Calculated properties

r2SCAN shifted to the HSE06 gap gives triclinic CaAsO3 (P-1, #2) a zero-frequency electronic refractive index of 1.78, a clamped-ion dielectric permittivity ε(∞) of 3.17, a refractive index at a wavelength of 589 nm of 1.81, a zero-frequency electronic birefringence Δn(0) of 0.044, a birefringence at a wavelength of 589 nm of 0.047 and a Vd of 41.

r2SCAN+rVV10 shifted to the HSE06 gap gives tetragonal CdMg3Te4 (P-4m2, #115) a zero-frequency electronic refractive index of 2.36, a clamped-ion dielectric permittivity ε(∞) of 5.57, a refractive index at a wavelength of 589 nm of 2.54, a zero-frequency electronic birefringence Δn(0) of 0.001, a birefringence at a wavelength of 589 nm of 0.004 and a Vd of 9.4.

r2SCAN shifted to the HSE06 gap gives Cs2Ca3F8 (C2/m) a zero-frequency electronic refractive index of 1.41, a clamped-ion dielectric permittivity ε(∞) of 1.99, a refractive index at a wavelength of 589 nm of 1.42, a zero-frequency electronic birefringence Δn(0) of 0.011, a birefringence at a wavelength of 589 nm of 0.011 and a Vd of 87.

r2SCAN shifted to the HSE06 gap gives orthorhombic Mo3Al2O12 a zero-frequency electronic refractive index of 1.88, a clamped-ion dielectric permittivity ε(∞) of 3.55, a refractive index at a wavelength of 589 nm of 1.93, a zero-frequency electronic birefringence Δn(0) of 0.007, a birefringence at a wavelength of 589 nm of 0.008 and a Vd of 28.

r2SCAN shifted to the HSE06 gap predicts that monoclinic Ta3ZrLaO11 (C2, #5) has a zero-frequency electronic refractive index of 2.08, a clamped-ion dielectric permittivity ε(∞) of 4.33, a refractive index at a wavelength of 589 nm of 2.13, a zero-frequency electronic birefringence Δn(0) of 0.011, a birefringence at a wavelength of 589 nm of 0.012 and a Vd of 32.

r2SCAN+rVV10 shifted to the HSE06 gap gives monoclinic Sn3Cs2Sb2S10 (P21/c, #14) a zero-frequency electronic refractive index of 2.40, a clamped-ion dielectric permittivity ε(∞) of 5.74, a refractive index at a wavelength of 589 nm of 2.58, a zero-frequency electronic birefringence Δn(0) of 0.082, a birefringence at a wavelength of 589 nm of 0.087 and a photon energy at which the direct absorption coefficient reaches 1 μm⁻¹ of 2.75 eV.

r2SCAN+U shifted to the HSE06 gap predicts that MgFe3(PO4)3 (P1) has a zero-frequency electronic refractive index of 1.67, a clamped-ion dielectric permittivity ε(∞) of 2.80, a refractive index at a wavelength of 589 nm of 1.72, a zero-frequency electronic birefringence Δn(0) of 0.081, a birefringence at a wavelength of 589 nm of 0.114 and a photon energy at which the direct absorption coefficient reaches 1 μm⁻¹ of 2.92 eV.

r2SCAN+U shifted to the HSE06 gap gives CoTaWO6 (P42nm) a zero-frequency electronic refractive index of 2.41, a clamped-ion dielectric permittivity ε(∞) of 5.82, a refractive index at a wavelength of 589 nm of 2.61, a zero-frequency electronic birefringence Δn(0) of 0.033, a birefringence at a wavelength of 589 nm of 0.120 and a photon energy at which the direct absorption coefficient reaches 1 μm⁻¹ of 2.14 eV.

r2SCAN+U shifted to the HSE06 gap gives monoclinic WCoYNaO6 (P21, #4) a zero-frequency electronic refractive index of 2.12, a clamped-ion dielectric permittivity ε(∞) of 4.48, a refractive index at a wavelength of 589 nm of 2.18, a zero-frequency electronic birefringence Δn(0) of 0.060, a birefringence at a wavelength of 589 nm of 0.073 and a Vd of 22.

r2SCAN+rVV10 shifted to the HSE06 gap gives NaSmTe2 (R-3m) a zero-frequency electronic refractive index of 2.63, a clamped-ion dielectric permittivity ε(∞) of 6.90, a refractive index at a wavelength of 589 nm of 2.98, a zero-frequency electronic birefringence Δn(0) of 0.172, a birefringence at a wavelength of 589 nm of 0.308 and a photon energy at which the direct absorption coefficient reaches 1 μm⁻¹ of 2.82 eV.

r2SCAN shifted to the HSE06 gap gives monoclinic Al2Sr2GeO7 (P21, #4) a zero-frequency electronic refractive index of 1.68, a clamped-ion dielectric permittivity ε(∞) of 2.81, a refractive index at a wavelength of 589 nm of 1.69, a zero-frequency electronic birefringence Δn(0) of 0.021, a birefringence at a wavelength of 589 nm of 0.022 and a Vd of 57.

r2SCAN+rVV10 shifted to the HSE06 gap gives rhombohedral BeRb2Cs2As2 (R-3m, #166) a zero-frequency electronic refractive index of 2.22, a clamped-ion dielectric permittivity ε(∞) of 4.94, a refractive index at a wavelength of 589 nm of 2.65, a zero-frequency electronic birefringence Δn(0) of 0.272, a birefringence at a wavelength of 589 nm of 0.521 and a photon energy at which the direct absorption coefficient reaches 1 μm⁻¹ of 2.17 eV.

r2SCAN shifted to the HSE06 gap+SOC gives rhombohedral BiLa3Te3 (R-3, #148) a zero-frequency electronic refractive index of 3.47, a clamped-ion dielectric permittivity ε(∞) of 12.0, a refractive index at a wavelength of 589 nm of 3.66, a zero-frequency electronic birefringence Δn(0) of 0.195, a birefringence at a wavelength of 589 nm of 0.010 and a photon energy at which the direct absorption coefficient reaches 1 μm⁻¹ of 0.76 eV.

r2SCAN+U shifted to the HSE06 gap gives monoclinic RuCrCa2O6 (P21/c, #14) a zero-frequency electronic refractive index of 2.61, a clamped-ion dielectric permittivity ε(∞) of 6.79, a refractive index at a wavelength of 589 nm of 3.35, a zero-frequency electronic birefringence Δn(0) of 0.031, a birefringence at a wavelength of 589 nm of 0.056 and a photon energy at which the direct absorption coefficient reaches 1 μm⁻¹ of 2.07 eV.

r2SCAN shifted to the HSE06 gap predicts that pyrochlore AgSbO3 has a zero-frequency electronic refractive index of 1.97, a clamped-ion dielectric permittivity ε(∞) of 3.88, a refractive index at a wavelength of 589 nm of 2.03, a photon energy at which the direct absorption coefficient reaches 1 μm⁻¹ of 2.99 eV, a computed E_onset − Eg of 0.89 eV and a photon energy at which the direct absorption coefficient reaches 10 μm⁻¹ of 4.41 eV.

r2SCAN+rVV10 shifted to the HSE06 gap predicts that hexagonal Zn2Ba2Sb2O (P63/mmc, #194) has a zero-frequency electronic refractive index of 3.14, a clamped-ion dielectric permittivity ε(∞) of 9.87, a refractive index at a wavelength of 589 nm of 3.91, a zero-frequency electronic birefringence Δn(0) of 0.635, a birefringence at a wavelength of 589 nm of 1.085 and a photon energy at which the direct absorption coefficient reaches 1 μm⁻¹ of 1.39 eV.

r2SCAN shifted to the HSE06 gap predicts that monoclinic NpGaKO5 (C2/c, #15) has a zero-frequency electronic refractive index of 1.96, a clamped-ion dielectric permittivity ε(∞) of 3.83, a refractive index at a wavelength of 589 nm of 2.02, a zero-frequency electronic birefringence Δn(0) of 0.036, a birefringence at a wavelength of 589 nm of 0.041 and a Vd of 22.

r2SCAN shifted to the HSE06 gap+SOC gives orthorhombic PbLiBrF2 (Cmcm, #63) a zero-frequency electronic refractive index of 1.94, a clamped-ion dielectric permittivity ε(∞) of 3.78, a refractive index at a wavelength of 589 nm of 2.01, a zero-frequency electronic birefringence Δn(0) of 0.099, a birefringence at a wavelength of 589 nm of 0.121 and a Vd of 20.

r2SCAN shifted to the HSE06 gap predicts that triclinic MoEuO4Cl (P-1, #2) has a zero-frequency electronic refractive index of 2.02, a clamped-ion dielectric permittivity ε(∞) of 4.08, a refractive index at a wavelength of 589 nm of 2.76, a zero-frequency electronic birefringence Δn(0) of 0.252, a birefringence at a wavelength of 589 nm of 1.507 and a photon energy at which the direct absorption coefficient reaches 1 μm⁻¹ of 2.11 eV.

r2SCAN shifted to the HSE06 gap predicts that trigonal AlMgAgF6 (P-31c, #163) has a zero-frequency electronic refractive index of 1.42, a clamped-ion dielectric permittivity ε(∞) of 2.03, a refractive index at a wavelength of 589 nm of 1.43, a zero-frequency electronic birefringence Δn(0) of 0.003, a birefringence at a wavelength of 589 nm of 0.003 and a Vd of 94.

r2SCAN+rVV10 shifted to the HSE06 gap gives monoclinic AgCsTeS3 (P21/c, #14) a zero-frequency electronic refractive index of 2.34, a clamped-ion dielectric permittivity ε(∞) of 5.48, a refractive index at a wavelength of 589 nm of 2.50, a zero-frequency electronic birefringence Δn(0) of 0.269, a birefringence at a wavelength of 589 nm of 0.348 and a Vd of 9.8.

r2SCAN+rVV10 shifted to the HSE06 gap gives rhombohedral AuRbCsCl (R3m, #160) a zero-frequency electronic refractive index of 1.87, a clamped-ion dielectric permittivity ε(∞) of 3.49, a refractive index at a wavelength of 589 nm of 1.96, a zero-frequency electronic birefringence Δn(0) of 0.017, a birefringence at a wavelength of 589 nm of 0.040 and a Vd of 11.

r2SCAN shifted to the HSE06 gap gives NaLi2PaS4 (P2/m) a zero-frequency electronic refractive index of 2.33, a clamped-ion dielectric permittivity ε(∞) of 5.43, a refractive index at a wavelength of 589 nm of 2.49, a zero-frequency electronic birefringence Δn(0) of 0.248, a birefringence at a wavelength of 589 nm of 0.303 and a photon energy at which the direct absorption coefficient reaches 1 μm⁻¹ of 2.88 eV.

r2SCAN+rVV10 shifted to the HSE06 gap gives C11H11CuNO7 (P-1) a zero-frequency electronic refractive index of 1.79, a clamped-ion dielectric permittivity ε(∞) of 3.21, a refractive index at a wavelength of 589 nm of 1.85, a zero-frequency electronic birefringence Δn(0) of 0.451, a birefringence at a wavelength of 589 nm of 0.519 and a Vd of 19.

r2SCAN+rVV10 shifted to the HSE06 gap predicts that orthorhombic Pr2LiCsS4 (Cmcm, #63) has a zero-frequency electronic refractive index of 2.25, a clamped-ion dielectric permittivity ε(∞) of 5.07, a refractive index at a wavelength of 589 nm of 2.38, a zero-frequency electronic birefringence Δn(0) of 0.049, a birefringence at a wavelength of 589 nm of 0.067 and a photon energy at which the direct absorption coefficient reaches 1 μm⁻¹ of 3.08 eV.

r2SCAN shifted to the HSE06 gap predicts that monoclinic SnSrGeO5 (C2/c, #15) has a zero-frequency electronic refractive index of 1.80, a clamped-ion dielectric permittivity ε(∞) of 3.26, a refractive index at a wavelength of 589 nm of 1.83, a zero-frequency electronic birefringence Δn(0) of 0.037, a birefringence at a wavelength of 589 nm of 0.038 and a Vd of 44.

r2SCAN+rVV10 shifted to the HSE06 gap gives K2HfBr5Cl (I4mm) a zero-frequency electronic refractive index of 1.86, a clamped-ion dielectric permittivity ε(∞) of 3.46, a refractive index at a wavelength of 589 nm of 1.91, a zero-frequency electronic birefringence Δn(0) of 0.017, a birefringence at a wavelength of 589 nm of 0.021 and a Vd of 22.

r2SCAN+rVV10 shifted to the HSE06 gap predicts that triclinic Au2CuF8 (P-1, #2) has a zero-frequency electronic refractive index of 1.76, a clamped-ion dielectric permittivity ε(∞) of 3.09, a refractive index at a wavelength of 589 nm of 1.79, a zero-frequency electronic birefringence Δn(0) of 0.275, a birefringence at a wavelength of 589 nm of 0.306 and a Vd of 27.

r2SCAN+rVV10 shifted to the HSE06 gap predicts that Tl2InGaCl6 (R-3) has a zero-frequency electronic refractive index of 2.03, a clamped-ion dielectric permittivity ε(∞) of 4.14, a refractive index at a wavelength of 589 nm of 2.13, a zero-frequency electronic birefringence Δn(0) of 0.058, a birefringence at a wavelength of 589 nm of 0.078 and a Vd of 14.

r2SCAN+rVV10 shifted to the HSE06 gap gives orthorhombic AuPd2F11 (Ibam, #72) a zero-frequency electronic refractive index of 1.91, a clamped-ion dielectric permittivity ε(∞) of 3.63, a refractive index at a wavelength of 589 nm of 2.09, a zero-frequency electronic birefringence Δn(0) of 0.265, a birefringence at a wavelength of 589 nm of 0.410 and a photon energy at which the direct absorption coefficient reaches 1 μm⁻¹ of 2.50 eV.

r2SCAN+rVV10 shifted to the HSE06 gap gives LaH2I (R-3m) a zero-frequency electronic refractive index of 2.30, a clamped-ion dielectric permittivity ε(∞) of 5.27, a refractive index at a wavelength of 589 nm of 2.42, a zero-frequency electronic birefringence Δn(0) of 0.027, a birefringence at a wavelength of 589 nm of 0.040 and a Vd of 13.

r2SCAN+rVV10 shifted to the HSE06 gap gives monoclinic Np2LaRb3Te6 (C2/m, #12) a zero-frequency electronic refractive index of 2.43, a clamped-ion dielectric permittivity ε(∞) of 5.90, a refractive index at a wavelength of 589 nm of 2.93, a zero-frequency electronic birefringence Δn(0) of 0.256, a birefringence at a wavelength of 589 nm of 0.828 and a photon energy at which the direct absorption coefficient reaches 1 μm⁻¹ of 2.04 eV.